Simulation summary

Ge3Pu (#221) was studied in DFT-LDA (remark: not the ground state), where its mean Fermi velocity equals 2.065 10⁵ m/s, its spin polarisation near the Fermi level equals 59.66 %, its shear modulus (Hill average) equals 62.49 GPa, its Young's modulus (Hill average) equals 154.8 GPa, its elastic constant C11 equals 170.6 GPa and its elastic constant C12 equals 63.03 GPa. HoSe2Tl (#166) was studied in DFT (PBEsol), where its mean Fermi velocity equals 0.394 10⁵ m/s, its spin polarisation near the Fermi level equals -95.08 % and its largest spin moment on one atom equals 3.747 μB. Within WC, L12 AgCu3 (#221) (remark: doubtful) is found to have a mean Fermi velocity of 8.806 10⁵ m/s. Within r2SCAN+SOC, In2PSb (#115) (under an applied pressure of 1.5 GPa) is found to have a mean Fermi velocity of 10.28 10⁵ m/s. hexagonal close-packed Pt was studied in SCAN+rVV10 (remark: doubtful), where its mean Fermi velocity equals 4.653 10⁵ m/s. NiAs-type NiS ((0001) plane strained biaxially by -2.25%, remaining dimensions unchanged) was studied in r2SCAN meta-GGA (remark: doubtful), where its mean Fermi velocity equals 3.538 10⁵ m/s and its energy relative to the unstrained cell equals 15.39 meV/atom. Sn (#221) was studied in PBEsol+D3(BJ) (remark: doubtful), where its mean Fermi velocity equals 13.54 10⁵ m/s, its elastic constant C11 equals 156.5 GPa and its elastic constant C12 equals 13.05 GPa. SnTi3 (#221) ([110]–[001] shear strain: +3.38%) was studied in HSE06 hybrid DFT (remark: doubtful), where its mean Fermi velocity equals 2.239 10⁵ m/s.